At the r2SCAN+rVV10 level, the reaction Zr(NMe2)* + F* + Ga(NMe2)3(g) → Zr(NMe2)2* + GaF(NMe2)2(g) at a top Zr atom (originally bonded to 6 F; already out on the surface, 6.4 Å from its lattice site) on F-covered monoclinic ZrO2(-111), 18.0 F atoms/nm² (in a rebuilt form of the surface, 1.33 nm² cell) (remark: not checked against measurements; includes a rearrangement of the surface; the surface has many rebuilt forms, and lower ones may exist; the surface is metastable, as it has a lower form) shows a reaction energy of the ligand's uptake of 0.21 eV. According to RPBE//r2SCAN+rVV10, the reaction Al(NMe2)2* + F* + HNMe2(g) → Al(NMe2)3* + HF(g) at a top Al atom (originally bonded to 6 F) on alpha-AlF3 (01-12), 6-fold coordinated site (1.92 nm² cell) (remark: not checked against measurements; a state may be metastable) has a reaction energy of the ligand's uptake of 0.70 eV. At the RPBE//r2SCAN+rVV10 level, the reaction Ga* + Hhfac(g) → Ga(hfac)* + H* (on O) at a top Ga atom (originally bonded to 3 O) on bare β-Ga2O3(010) (1.37 nm² cell) (remark: not checked against measurements; a state may be metastable; the surface is metastable, as it has a lower form) shows a reaction energy of the ligand's uptake of -1.81 eV. According to r2SCAN+rVV10, the reaction MgCl2(NMe3)* + NMe3(g) → MgCl2(NMe3)2* at a top Mg atom (originally bonded to 5 O) on bare MgO(100) (1.41 nm² cell) (remark: not checked against measurements; a state may be metastable) has a reaction energy of the ligand's uptake of -0.35 eV. According to HSE06-D3(BJ)//r2SCAN+rVV10, the reaction Si(OiPr)3* + iPrOH(g) → Si(OiPr)4* + H* (on O) at a top Si atom (originally bonded to 4 O) on a-SiO2 with 1.4 free OH/nm² (1.45 nm² cell) (remark: not checked against measurements; a state may be metastable; another Si also takes a fifth neighbour, which the equation doesn't show; one patch of a glass that a learned potential made; the site is in a strained three-membered ring; the surface is metastable, as it has a lower form) has a reaction energy of the ligand's uptake of -0.37 eV. At the RPBE//r2SCAN+rVV10 level, the reaction Zr(acnac)2* + F* + Hacnac(g) → Zr(acnac)3* + HF(g) (acnac = 4-iminopent-2-en-2-olate) at a top Zr atom (originally bonded to 6 F) on β-ZrF4 (100) surface (1.54 nm² cell) (remark: not checked against measurements; a state may be metastable; crowded by its periodic images) shows a reaction energy of the ligand's uptake of 2.11 eV. According to ωB97M-V//r2SCAN+rVV10, the reaction Sn(PEt3)* + PEt3(g) → Sn(PEt3)2* at a top Sn atom (originally bonded to 6 F) on (001) surface of SnF4 (1.65 nm² cell) (remark: not checked against measurements; a state may be metastable) has a reaction energy of the ligand's uptake of 0.39 eV. At the r2SCAN+rVV10 level, the reaction In* + N2H4(g) → In(N2H4)* at a top In atom (originally bonded to 6 F) on (01-12) surface of InF3 (1.17 nm² cell) (remark: not checked against measurements) shows a reaction energy of the ligand's uptake of -1.53 eV. At the rev-vdW-DF2//r2SCAN+rVV10 level, the reaction La(acnac)2* + Cl* + Hacnac(g) → La(acnac)3* + HCl(g) (acnac = 4-iminopent-2-en-2-olate) at a top La atom (originally bonded to 8 Cl) on LaCl3(10-10) (1.96 nm² cell) (remark: not checked against measurements; a state may be metastable) shows a reaction energy of the ligand's uptake of 0.67 eV. According to rev-vdW-DF2//r2SCAN+rVV10, the reaction CrCl* + F* + SiCl4(g) → CrCl2* + SiFCl3(g) at a top Cr atom (originally bonded to 5 F) on CrF3(01-12) at its fivefold site (1.27 nm² cell) (remark: not checked against measurements; a state may be metastable; its electronic state is in doubt) has a reaction energy of the ligand's uptake of -0.35 eV. At the r2SCAN+rVV10 level, the reaction Cd* + F* + Zn(C2H5)2(g) → Cd(C2H5)* + ZnF(C2H5)(g) at a top Cd atom (originally bonded to 7 F) on (111) surface of CdF2 (1.50 nm² cell) (remark: not checked against measurements; a state may be metastable) shows a reaction energy of the ligand's uptake of 0.86 eV. At the ωB97M-V//r2SCAN+rVV10 level, the reaction Zn(py)* + pyridine(g) → Zn(py)2* (py = pyridine) at a top Zn atom (originally bonded to 4 Cl) on exposed (100) plane of delta-phase ZnCl2 (1.82 nm² cell) (remark: not checked against measurements) shows a reaction energy of the ligand's uptake of -1.00 eV. According to r2SCAN+rVV10, the reaction Pb(OCH3)* + F* + Si(CH3)3(OCH3)(g) → Pb(OCH3)2* + SiF(CH3)3(g) at a top Pb atom (originally bonded to 7 F) on β-PbF2 (111) surface (1.35 nm² cell) (remark: not checked against measurements; may include a rearrangement of the surface) has a reaction energy of the ligand's uptake of 0.12 eV. At the RPBE//r2SCAN+rVV10 level, the reaction Fe(OCH3)2* + CH3OH(g) → Fe(OCH3)3* + H* (on O) at a top Fe atom (originally bonded to 5 O) on clean α-Fe2O3(01-12) surface (1.35 nm² cell) (remark: not checked against measurements) shows a reaction energy of the ligand's uptake of 0.07 eV. At the r2SCAN+rVV10 level, the reaction Sn(dmae)2* + F* + Hdmae(g) → Sn(dmae)3* + HF(g) (dmae = 2-dimethylaminoethoxide) at a top Sn atom (originally bonded to 5 O and 1 F) on fluorinated (110) surface of rutile SnO2 bearing 9.3 F atoms per nm² (1.29 nm² cell) (remark: not checked against measurements; a ligand is more a radical than an anion; a state may be metastable; crowded by its periodic images; its electronic state is in doubt; sensitive to the slab's thickness) shows a reaction energy of the ligand's uptake of -0.13 eV. At the HSE06-D3(BJ)//r2SCAN+rVV10 level, the reaction In* + F* + Htfac(g) → In(tfac)* + HF(g) (tfac = trifluoroacetylacetonate) at a top In atom (originally bonded to 3 O and 3 F) on fluorinated bixbyite In2O3(111), with 3.4 F per nm² (1.78 nm² cell) (remark: not checked against measurements; a state may be metastable) shows a reaction energy of the ligand's uptake of -0.33 eV.